AuAl [P2_1/m] (0.2 at.% excess Au, cell with β = 92°) was studied in PBEsol + dilute-defect thermodynamics (remark: the same calculation in r2SCAN missed its lab check on diffusion in compounds; a lower path may exist), where its effective activation energy at 300 °C of diffusion by the Au vacancy, formation plus migration (across (100)) equals 2.72 eV, its effective activation energy at 300 °C of diffusion by the Al antisite-vacancy pair, formation plus migration (across (100)) equals 4.55 eV, its effective activation energy at 300 °C of diffusion by the Au antisite-vacancy pair, formation plus migration (across (100)) equals 1.34 eV, its effective activation energy at 300 °C of diffusion by the divacancy, formation plus migration (across (100)) equals 2.52 eV and its effective activation energy at 300 °C of diffusion by the Al interstitial, formation plus migration (across (100)) equals 2.97 eV.
Ga substituting for In in bixbyite In2O3 [Ia-3] (charge +1, spin 1/2, on the In site with 6 O at a mean 2.18 Å, about C1 symmetry, nucleus: In with 6 O at 2.11 to 2.34 Å, 2.34 Å from the atom with the most spin) was studied in HSE06 (remark: the isotropic part lacks core polarization), where its indium-115 isotropic HFC constant equals -38.1 MHz and its anisotropic ¹¹⁵In hyperfine interaction constant b (A∥ = a + 2b) equals -2.03 MHz.
Within HSE06 on r2SCAN geometries, an O atom (bonded to 1 In and 2 Ga; 2.94 Å from the defect) at an O vacancy holding two H (charge +2; as one H on metal and a hydroxyl; the missing O was bonded to 1 In and 2 Ga; nearest metals Ga at 1.8 Å, In at 2.1 Å, Ga at 2.2 Å, In at 3.3 Å and Ga at 3.6 Å) in amorphous indium-gallium oxide (1:2 In:Ga) (remark: such values missed their lab check; a learned potential made the glass; the structure isn't a minimum in HSE06) is found to have an oxygen-17 quadrupolar coupling C_Q of 4.59 MHz.
monoclinic (P21/c) ZrO2 with Si on 3.12% of the cation sites (stress-free, one quasi-random Zr31SiO64 cell) was studied in r2SCAN+rVV10, where its CN_eff(Si) equals 4.9, its average bond distance of Si to its bonded neighbors equals 1.782 Å, its CN_eff(Zr) equals 6.6, its average bond distance of Zr to its bonded neighbors equals 2.135 Å, its CN_eff(O) equals 3.3 and its average bond distance of O to its bonded neighbors equals 2.116 Å.
Within RPBE, the Cu–vacancy pair moving on the Co sublattice in alpha-Co (path: the lowest for long-range travel) (remark: a rival form or path lies close; this method missed its lab check) is found to have a migration energy E_m at ΔV/V_0 = -1.5% (hydrostatic) of 0.894 eV, a migration energy E_m at ΔV/V_0 = +1.5% (hydrostatic) of 0.828 eV, a hopping barrier for (001) biaxial strain of -2% of 0.931 eV, a hopping barrier for (001) biaxial strain of +2% of 0.723 eV, a diffusion barrier for the most favourable orientation under uniaxial [100] loading, strain -1% of 0.825 eV and a diffusion barrier for the most favourable orientation under uniaxial [100] loading, strain +1% of 0.821 eV.
Within r2SCAN, a Zn atom (bonded to 5 O; 3.50 Å from the defect) at an O vacancy holding one H (charge +1; as H on metal; the missing O was bonded to 2 In, 1 Ga and 1 Zn; nearest metals Ga at 1.8 Å, In at 2.2 Å, In at 2.6 Å, Zn at 3.6 Å and Zn at 3.7 Å) in a-InGaZnO4 (low density, 5.53 g/cc) (remark: such values missed their lab check; a learned potential made the glass; includes a lasting rearrangement of the glass; the sign means little, as η is near 1) is found to have a zinc-67 quadrupolar coupling C_Q of -18.3 MHz and an electric-field-gradient (EFG) asymmetry η of 0.93.
Within rev-vdW-DF2, an ordered monolayer of the phosphonic acid C11H23O3P (R-PO(OH)2 → RPO3H* + H*, R = undec-10-enyl, H* on a surface anion) on bare α-Al2O3(0001) slab (3.41 molecules per nm², 2 per cell) (remark: protons moved, so the layer isn't quite the equation's product; includes a rearrangement of the surface) is found to have a total number of gauche linkages in the tails of 0 per cell, an average number of bonds to the surface of 2 per molecule and an average O(molecule)–Al(surface) bond distance of 1.79 Å.
a lone W atom on a free-standing graphene sheet with a 555777-type double vacancy was studied in rev-vdW-DF2 on r2SCAN+rVV10 geometries (remark: not checked against measurements; assumes that the spin changes freely), where its permeation barrier across the sheet, referenced to the landing site equals 2.72 eV.